compound	space group	functional	V/N [Å³/atom]
MnCd2S3	I-4m2	DFT (PBEsol)	22.9